Compound & Theory & Result \\
\hline
oxygen on +3%-strained Mo_ML/Pt(111) & the mean of r²SCAN and BEEF-vdW & oxygen adsorption energy (θ = 1/4 ML) -4.50 eV; energy of adsorption of additional oxygen from 1/4 up to 1/2 monolayer coverage -4.39 eV; E_ads(O) from 1/2 to 1 ML -3.91 eV; adsorbate-induced work function change at 1/4 ML -0.20 eV; ν_⊥(O) at 1/4 ML 488 cm-1; swap energy of the two topmost layers of the oxygen-covered surface 0.82 eV atom⁻¹ \\
O/Mg(1 ML)/Pt/Mo(110) & PET-MAD (a learned potential) & oxygen adsorption energy (θ = 1/4 ML) -6.11 eV; energy of adsorption of additional oxygen from 1/4 up to 1/2 monolayer coverage -5.63 eV; E_ads(O) from 1/2 to 1 ML -2.73 eV; ν_⊥(O) at 1/4 ML 339 cm-1 \\